Computed values

| formula | case | method | remark | result |
|---|---|---|---|---|
| standard-density a-SiO2 network prepared by the bond-switch technique | reaction Si-O + H2O → Si-OH + H-O of one molecule with one Si-O bond, post-reaction structure for one scissile bond (1.62 Å, chosen for a low TS), attacked Si center bound to 4 O, leaving-group O to 2 Si at 122° to the scissile bond | r2SCAN+rVV10 | the glass is a bond-switching model; the attacked bond doesn't fully break | QTAIM charge of the attacked Si center 3.26 e; net Bader charge on the departing O -1.54 e; q_Bader(O of the molecule) -1.45 e; Bader effective charge of the H atom that undergoes transfer 0.71 e |
| amorphous InGaZnO4 (bare surface) | etch step Br2(g) → Br (on 1 In and 1 Zn) + Br (on 1 O) (Br2 breaking its Br-Br bond), cell area 1.16 nm² | transition-state theory on HSE06-D3(BJ)//r2SCAN+rVV10 | not checked against measurements; a lower path may exist; one patch of a glass that a learned potential made | log10 of the rate constant of crossing the barrier in s⁻¹ (from an intermediate, 25 °C) 4.1; log10 of the rate constant of crossing the barrier in s⁻¹ (from an intermediate, 250 °C) 7.6; log10 of the rate constant of crossing the barrier in s⁻¹ (from an intermediate, 600 °C) 9.5 |